Compound & Space group & Case & Theory & Remark & E$_f$ [eV] \\
\hline
In$_4$Al$_4$As$_3$Sb$_5$ & Cm & neutral Cu in an interstitial position, 32-atom cell, μ$_i$ = μ$_i$(pure element) & HSE & doubtful: it includes the strain energy of another functional's geometry & 1.65 \\